DFT results

Au on Pd(100), at 342 K and 0.05 ML/s / DFT-PBE / terrace diffusion barrier 0.594 eV / migration barrier over a descending step 0.502 eV